AlBN2 (space group P-4m2), neutral V_{B} defect, 64-atom host supercell, chemical potentials taken from the elemental phases / WC (remark: doubtful: it includes the strain energy of another functional's geometry) / defect formation enthalpy ΔHf: 7.36 eV
NaBiSSe (space group R3m), (11-20) surface, 6.1 Å film / HSE06@PBE / calculated minimum direct band gap: 1.281 eV